DFT results

compound	symmetry	system	theory	remark	result
ordered AlP$_{0.5}$As$_{0.5}$	Ima2, no. 46	-	GFN1-xTB (tight binding)	-	largest normal-mode wavenumber at the simulation cell's Brillouin-zone center 388.8 cm⁻¹; energy relative to the ordered P-4m2 structure 1.270 meV/atom
ordered Sn$_{0.75}$Si$_{0.25}$O$_2$	Pmm2, no. 25	-	rigid-ion Morse (force field)	-	largest normal-mode wavenumber at the simulation cell's Brillouin-zone center 929.0 cm⁻¹; energy relative to the ordered Immm structure 6.946 meV/atom
ZnCd2F2Br4	P4/mmm	-	GGA-PBEsol	-	largest normal-mode wavenumber at the simulation cell's Brillouin-zone center 526.2 cm⁻¹; energy relative to the ordered I4/mmm structure -21.65 meV/atom
CaZnO$_2$	R3m, no. 160	R3m order with 38% unlike pairs	SevenNet-0 (machine-learned potential)	-	largest normal-mode wavenumber at the simulation cell's Brillouin-zone center 512.7 cm⁻¹; E − E(R-3m order, 25% unlike pairs) -2.467 meV/atom
InAuO	Cmme	-	MACE-MPA-0 (machine-learned potential)	-	largest normal-mode wavenumber at the simulation cell's Brillouin-zone center 542.9 cm⁻¹
Na$_2$MnF$_4$	I4/mmm, no. 139	-	PET-OMat-S (machine-learned potential)	-	largest normal-mode wavenumber at the simulation cell's Brillouin-zone center 516.9 cm⁻¹
AlBr3	C2/m	-	PBE+D3(BJ)	-	largest normal-mode wavenumber at the simulation cell's Brillouin-zone center 371.2 cm⁻¹
iron	I4/mmm, no. 139	+2.4% biaxial strain in the (001) plane, other dimensions held	EAM (force field)	-	largest normal-mode wavenumber at the simulation cell's Brillouin-zone center 235.5 cm⁻¹
Sr2ZrHfO6	P4/mcc	-	MACE-MPA-0+D3(BJ) (machine-learned potential)	-	largest normal-mode wavenumber at the simulation cell's Brillouin-zone center 796.6 cm⁻¹; energy relative to the ordered I4/m structure 0.379 meV/atom
gray arsenic	-	-	GGA-PBE	-	largest normal-mode wavenumber at the simulation cell's Brillouin-zone center 244.7 cm⁻¹
TaTi$_3$Zn$_2$Si$_2$	Cmme, no. 67	-	PET-MAD-S 1.6 (machine-learned potential)	-	largest normal-mode wavenumber at the simulation cell's Brillouin-zone center 358.5 cm⁻¹; energy relative to the ordered Fmm2 structure -0.224 meV/atom
Sr$_2$HfTiO$_6$	P4/mbm, no. 127	-	SevenNet-l3i5 (machine-learned potential)	-	largest normal-mode wavenumber at the simulation cell's Brillouin-zone center 808.9 cm⁻¹; energy relative to the ordered I4/m structure -3.368 meV/atom
NaCl-type cupric oxide	-	-	SevenNet-0 (machine-learned potential)	-	largest normal-mode wavenumber at the simulation cell's Brillouin-zone center 306.3 cm⁻¹
SrPbTiSnO$_6$	P4/nmm, no. 129	-	MACE-MPA-0 (machine-learned potential)	-	largest normal-mode wavenumber at the simulation cell's Brillouin-zone center 792.9 cm⁻¹; energy relative to the ordered F-43m structure 3.476 meV/atom
ordered W$_{0.5}$Mo$_{0.5}$O$_3$	Cmcm, no. 63	Cmcm order with 100% unlike pairs	GGA-PBE	-	largest normal-mode wavenumber at the simulation cell's Brillouin-zone center 1015 cm⁻¹
WSeO6	Fm-3m	-	GGA-PBEsol	-	largest normal-mode wavenumber at the simulation cell's Brillouin-zone center 1018 cm⁻¹
O3-sodium cobalt oxide	-	-	MACE-MPA-0 (machine-learned potential)	-	largest normal-mode wavenumber at the simulation cell's Brillouin-zone center 430.5 cm⁻¹
Ti$_2$NbN$_3$	Pmmn, no. 59	-	PET-MAD-S 1.6 (machine-learned potential)	-	largest normal-mode wavenumber at the simulation cell's Brillouin-zone center 570.9 cm⁻¹; energy relative to the ordered Pmmm structure -8.075 meV/atom
Fe$_3$CuZn$_4$	Im-3m, no. 229	-	PET-OMat-S (machine-learned potential)	not the ground state	largest normal-mode wavenumber at the simulation cell's Brillouin-zone center 266.9 cm⁻¹
Ga$_3$ScO$_6$	R32, no. 155	-	GGA-PBE	-	largest normal-mode wavenumber at the simulation cell's Brillouin-zone center 666.0 cm⁻¹; energy relative to the ordered R3 structure 6.180 meV/atom
Sr$_2$ZrSnO$_6$	P4/mbm, no. 127	-	rigid-ion Morse (force field)	-	largest normal-mode wavenumber at the simulation cell's Brillouin-zone center 925.8 cm⁻¹; energy relative to the ordered I4/m structure 0.856 meV/atom
CrFePtAu	Pmm2, no. 25	-	SevenNet-0 (machine-learned potential)	-	largest normal-mode wavenumber at the simulation cell's Brillouin-zone center 217.0 cm⁻¹
CrZrN$_2$Cl	F222, no. 22	-	SevenNet-l3i5 (machine-learned potential)	-	largest normal-mode wavenumber at the simulation cell's Brillouin-zone center 745.8 cm⁻¹
ThHf$_2$O$_6$	C2/c, no. 15	on the lattice of ThTi2O6	GGA-PBEsol	-	largest normal-mode wavenumber at the simulation cell's Brillouin-zone center 798.7 cm⁻¹